Simulation summary

Calculations on intermetallic Pd<sub>4</sub>Cu<sub>2</sub>InSn (Cmmm) with r2SCAN meta-GGA yield a mean distance from Sn to its 12 nearest neighbours of 2.788 Å.